Calculated properties

Mo3Si (Pm-3n), Ta on Mo's site | optB86b-vdW on r²SCAN geometries (remark: not checked against measurements) | solution energy of Ta relative to bulk Ta and bulk Mo: -0.20 eV
Ni3 Si1 (Pm-3m), Cr incorporated on the Si sublattice, rich limits set by the pure elements or spontaneous vacancies, ignoring other compounds | PBEsol on r²SCAN geometries (remark: not checked against measurements) | Cr impurity formation energy in the Ni-rich limit, referenced to bulk Cr: 0.33 eV | Cr impurity formation energy in the Si-rich limit, referenced to bulk Cr: 2.44 eV
Zr (P63/mmc), Mn interstitial | optB86b-vdW on r²SCAN geometries (remark: not checked against measurements) | Mn defect formation energy (reference: elemental bulk Mn): 1.13 eV
interstitial Ru atom in amorphous hydrogenated silicon carbonitride, a-SiCN:H, containing 21 at.% H, charge +3, Fermi level at mid-gap, mean over cells' lowest sites | r²SCAN+rVV10 on r²SCAN geometries (remark: not checked against measurements; the glass is a bond-switching model; charge or spin leaves the guest in some cells; the guest binds to a flaw of the glass in some cells; the glass settled further in some cells) | solution energy with respect to elemental bulk Ru: 5.68 eV | solution energy relative to a free Ru atom: -0.99 eV
Ag atom inserted into amorphous Si3N4, charge -1, Fermi level at mid-gap, mean over cells' lowest sites | PBEsol on r²SCAN geometries (remark: not checked against measurements; a learned potential made the glass; the guest binds to a flaw of the glass in some cells) | solution energy with respect to elemental bulk Ag: 1.82 eV | solution energy relative to a free Ag atom: -1.26 eV
Co1 Si2 (Fm-3m), Pd incorporated on the Co sublattice | PBEsol on r²SCAN geometries (remark: not checked against measurements) | solution energy of Pd relative to bulk Pd and bulk Co: 0.70 eV
C1 W2 (P-31m), Be incorporated on the W sublattice | PBEsol on r²SCAN geometries (remark: not checked against measurements) | solution energy of Be relative to bulk Be and bulk W: 0.88 eV
W atom inserted into amorphous SiO2, charge +3, Fermi level at mid-gap, mean over cells' lowest sites | DD-PBE0 on r²SCAN geometries (remark: not checked against measurements; a learned potential made the glass) | solution energy relative to a free W atom: -0.11 eV
IrSi (Pnma), Rh on Si's site, rich limits set by the pure elements or spontaneous vacancies, ignoring other compounds | RPBE on r²SCAN geometries (remark: not checked against measurements) | Rh impurity formation energy in the Ir-rich limit, referenced to bulk Rh: 1.63 eV | Rh impurity formation energy in the Si-rich limit, referenced to bulk Rh: 2.96 eV
Al1 Ir1 (Pm-3m), Y incorporated on the Al sublattice | r2SCAN meta-GGA (remark: not checked against measurements; the ideal crystal is unstable in this method) | solution energy of Y relative to bulk Y and bulk Al: 1.78 eV
Al1 C1 Ta2 (P63/mmc), Cl interstitial, most stable site, Cl next to 2 Ta and 3 Al, Cl taken from HCl with release of H2 | RPBE on rescaled r²SCAN geometries (remark: not checked against measurements) | solution energy E_sol excluding zero-point energy: 3.44 eV | E_sol incl. r2SCAN ZPE: 3.45 eV
N3 Nb4 (I4/mmm), Pt interstitial | optB86b-vdW on r²SCAN geometries (remark: not checked against measurements) | Pt defect formation energy (reference: elemental bulk Pt): 3.77 eV